DFT results

MgHg3S4 (R3m, #160), [1-100] axis strained uniaxially by +1% by hybrid DFT (HSE06) -> unit cell dimension a 4.177 Å, lattice constant c 40.41 Å, ρ_calc 6.201 g/cm^3, average nearest-neighbor distance ⟨dNN⟩ 2.524 Å, distance from sulfur to the closest atom in its first coordination shell 2.452 Å, largest S–ligand distance in the first coordination shell 2.569 Å
TiIn2AlO6 (R3, #146), biaxial ε∥ = -2%, (0001) plane by LAK -> magnetic moment 0.10 μB per atom